DFT results

Formula, Symmetry, Functional, Average volume per atom [Å3/atom]
RbTe2O6, Fd-3m, SevenNet-0 (machine-learned potential), 16.2
PbHf2SiO8, Imm2, PET-OMat-S (machine-learned potential), 11.9
trigonal ordered Mg0.375Hg0.625S0.875Se0.125, "P3m1, No. 156", DFT (PBEsol), 24.8
In3GaAs2Bi2, R3m, DFT (PBE), 33.1